Computed values

crystal & space group & functional & result \\
\hline
Zr$_{3}$RuCu$_{2}$ & P-3m1, trigonal & DFT-r2SCAN & Drude plasma energy ħΩ_p 4.03 eV; √⟨v_F²⟩ 3.82 ×10⁵ m/s; figure of merit ρ$_{0λ}$ 12.5 ×10⁻¹⁶ Ω m²; ω$_{p}$,min 3.88 eV; maximum plasma energy ħω_p 4.32 eV; product of resistivity and electron mean free path along the most favourable axis 10.4 ×10⁻¹⁶ Ω m² \\
Ca$_{2}$Cu$_{2}$Ag & P4/mbm, tetragonal & DFT-r2SCAN & volume per atom 21.4 Å³/atom \\